First-principles data

Formula  Space group  Case  Method  Remark  Result
Zr₆P₂O  No. 12  -  PBEsol  -  lattice parameter along the a axis 10.66 Å; unit cell dimension b 3.507 Å; unit-cell edge length c 8.303 Å
Sb₂S₃  No. 166  nanosheet, 1-layer  optB88-vdW  -  E_vac − E_CBM 5.57 eV
MoPtNi  No. 44  neutral Mo-on-Ni antisite (Mo_Ni), calculated in a cell of 27 atoms  RPBE  -  density of states N(E) averaged over approximately E_F ± 0.4 eV 0.725 states/eV per atom
WMoSi₄  No. 123  (110) facet, 4.5 Å slab  optB88-vdW  doubtful: it includes the strain energy of another functional's geometry  surface energy σ 2.23 J/m^2
L10 NiMn  P4/mmm  (110) surface, 10.2 Å film  PBE  -  surface energy σ 1.74 J/m^2
Cr3Ir  Pm-3n  -  rev-vdW-DF2  -  density of states N(E) averaged over approximately E_F ± 0.4 eV 1.404 states/eV per atom
MgZnO₂  No. 156  neutral O vacancy (V_O) (next to 1 Mg and 3 Zn), calculated in a cell of 32 atoms  PBE  -  average outward relaxation of the first-neighbor shell around the defect -0.090 Å; maximum host-atom displacement 0.147 Å
monoclinic GaAlO₃  -  (100) facet, 17.7 Å slab  PBE  -  ionization potential (IP) 6.82 eV